Simulation summary

At the r2SCAN level, a neutral aluminum self-interstitial (Al$_{\mathrm{i}}$) in InGa$_5$Al$_2$N$_8$ (space group P3m1, #156) (48-atom cell) shows a maximum host-atom displacement Δr$_{max}$ of 0.844 Å.

At the MS-PBEl level, substitutional bismuth on the magnesium site (BiMg) (11-fold site) in Mg$_9$Si$_5$ (space group P6$_3$/m, #176) (1 in 18) shows a density of states within about 0.4 eV of the Fermi energy of 0.164 states/eV per atom.

At the v2-sregTM level, neutral nitrogen at an interstitial site (N$_{\mathrm{i}}$) in ZrPd$_{14}$Bi (space group P4/mmm, #123) (32-atom cell) shows a density of states within about 0.4 eV of the Fermi energy of 0.896 states/eV per atom.

At the rev-vdW-DF2 level, the Sc$_3$RhGaAl$_2$Sn$_2$(010) surface (space group Amm2, #38) (6.0 Å film) (remark: doubtful) shows a density of states within about 0.2 eV of the Fermi energy of 0.664 states/eV per atom.

At the PBEsol level, HfCoNi$_4$ (space group F-43m, #216) shows a lattice parameter a of 6.598 Å.

According to PBEsol, substitutional gallium on the boron site (GaB) in hexagonal MgB$_2$ (1 in 48) has a density of states within about 0.4 eV of the Fermi energy of 0.227 states/eV per atom.

At the r2SCAN level, Lu substituting for Sc in K2ScRuO6 (space group Fm-3m) (1 in 4) shows a lattice parameter a of 7.995 Å, an average of the 6 shortest interatomic distances from the doping site of 2.142 Å and a relative change in mean atomic volume of 1.615 %.

According to HSE06, neutral phosphorus on the manganese site (PMn) in SrMnP (space group P4/nmm, #129) (24-atom cell) has a density of states within about 0.4 eV of the Fermi energy of 0.356 states/eV per atom, an electron spin polarization in an energy window around E$_F$ of 12.23 %, a total spin moment m$_s$ of the cell of 19.17 μ_B and a highest spin moment of any atom of 3.495 μ_B.

At the HSEsol level, HfZrCN (space group P3m1, #156) shows a calculated E$_{gap}$ of 0.00 eV.

According to PBEsol, CoAu$_3$Cu$_2$Sn$_6$ (space group C2/m, #12) has a density of states within about 0.4 eV of the Fermi energy of 0.408 states/eV per atom, a G$_H$ of 36.42 GPa, a Young's modulus (Voigt–Reuss–Hill average) of 97.09 GPa, a Poisson's ratio (Voigt–Reuss–Hill average) of 0.333, a v$_L$ (polycrystal) of 3.748 km/s and a transverse wave speed c$_T$ in a polycrystalline solid of 1.877 km/s.

According to HSE12s, a (100) thin film of K$_2$PdS$_2$ (about 9 Å thick, with Rb for the outermost K) has a calculated E$_{gap}$ of 0.00 eV.

According to PET-OMAD-S (machine-learned potential), the AuSn$_2$(001) surface (space group C2/c, #15) (4.3 Å film) has a surface energy per unit area of 0.66 J/m^2.